Computed values

With DFT (r2SCAN), we obtain for MoGeSi (space group P4/nmm) a resistivity at 300 K of a square wire 8 nm wide in r2SCAN of 35.7 μΩ cm.
With a constant relaxation time in r2SCAN with spin-orbit coupling, we obtain for ordered ZrBr0.5Cl0.5 (space group R3m) (temperature: 300, doping: 20) a Seebeck coefficient with 10²⁰ electrons per cm³ at 300 K from the bands alone of -54 μV/K and a Seebeck coefficient with 10²⁰ holes per cm³ at 300 K from the bands alone of -15 μV/K.
With r2SCAN, harmonic, we obtain for perovskite PdSrH3 (at: R) a lowest optical phonon at Γ (negative if imaginary) by r2SCAN of 130 cm⁻¹, a highest phonon at Γ without the LO shift by r2SCAN of 1034 cm⁻¹, a lowest phonon among the waves that double the cell (negative if imaginary) by r2SCAN of 93 cm⁻¹, a most imaginary phonon (negative, or 0 if there is none) by r2SCAN of 0 cm⁻¹, a top of the phonon spectrum by r2SCAN of 1057 cm⁻¹ and a mean phonon frequency by r2SCAN of 543 cm⁻¹.
With r2SCAN+rVV10, we obtain for ZnMgGeSe4 (space group I-4) a net moment of 0.00 μB/atom.
Calculations on wurtzite ZnSe (space group P63mc) with DFT (r2SCAN) yield a largest coupling of a longitudinal thickness vibration of 0.0 %, a largest longitudinal piezoelectric strain coefficient of 0.8 pC/N, a largest longitudinal piezoelectric stress coefficient of 0.05 C/m², a largest transverse coefficient e31,f of a clamped film of 0.07 C/m², a largest longitudinal piezoelectric voltage coefficient of 9.2 mV m/N and a largest harvesting figure e31,f²/ε of 0.1 GPa.
Calculations on Al12Sr8O21Te2 (space group Pm) (gap: HSE06) with the Bethe-Salpeter equation (on r2SCAN's bands, from HSE06's gap) yield a photon energy of the first bright exciton (counted from HSE06's gap) of 2.44 eV.
With r2SCAN+rVV10, we obtain for AuSiP (space group P6_3mc) a net moment of 0.00 μB/atom.
With DFT (PBEsol), we obtain for Zn17Pb3S17 (space group P3m1) a net moment of 0.00 μB/atom.